* Mg2PdAg (P4/mmm, tetragonal): r²SCAN density 6.483 g/cm3, average distance from each atom to its closest neighbor 2.767 Å, cell length a 3.207 Å, lattice parameter c 6.546 Å, average Pd-site bond length (12 nearest neighbors) 2.893 Å